Simulation summary

| Crystal | Space group | Method | Result |
|---|---|---|---|
| Sr₇CaPt₂O₁₂ | R32 | DFT-r2SCAN | EFG V_zz (Ca) -5.26 ×10²¹ V/m²; asymmetry parameter of the electric field gradient at Ca 0.00; absolute value of the nuclear quadrupole coupling constant of calcium 5.19 MHz; maximum calcium nuclear quadrupole resonance (NQR) frequency 1.11 MHz |
| Tl₃CdNi₂F₉ | P-3m1 | r2SCAN+U shifted to the HSE06 gap | threshold energy for direct absorption of 1 per micrometer 4.82 eV; theoretical optical absorption onset relative to E_g 0.16 eV; threshold energy for direct absorption of 10 per micrometer 5.01 eV; 589 nm absorption coefficient due to k-conserving transitions 0.00 per μm; ideal solar cell efficiency η (thickness L = 0.5 μm, direct absorption) 0.0 % |
| inverse Heusler Fe₂RuSi | - | DFT-r2SCAN | plasma energy 4.73 eV; root-mean-square Fermi velocity 4.73 ×10⁵ m/s; interconnect figure of merit ρλ 11.5 ×10⁻¹⁶ Ω m²; transport spin polarisation 24 % |
| FrPdIO6 | P312 | DFT-HSE06 | theoretical direct band gap 3.28 eV; theoretical band gap in the presence of spin-orbit coupling 3.22 eV; theoretical minimum direct band gap with spin-orbit coupling 3.22 eV |